Formula	Space group	Method	ΔEf [eV/atom]
tetragonal Ti5RuSb2	I4/mcm	DFT (r2SCAN)	-0.51